crystal & system & functional & remark & result \\
\hline
Pd_n (n = 6) on O-precovered W(110) (½ ML O in threefold hollows, 2×1 periodicity) & lowest-energy 3D or upright configuration & r²SCAN+rVV10 & - & shortest Pd-Pd distance within the cluster 2.56 Å; shortest distance to a surface O atom 2.06 Å; net Bader charge on the cluster -1.10 e; net Hirshfeld spin moment on the cluster 0.7 μB; adhesion energy against the free cluster frozen in this shape (positive if bound) 13.28 eV \\
cluster of 5 Pd atoms on the bare GaAs(110) surface & lowest-energy 3D or upright configuration & r²SCAN+rVV10 & an atom lies within the surface & shortest Pd-Pd distance within the cluster 2.69 Å; shortest distance to a surface As atom 2.33 Å; net Bader charge on the cluster -1.15 e; net Hirshfeld spin moment on the cluster 0.0 μB; adhesion energy against the free cluster frozen in this shape (positive if bound) 12.48 eV \\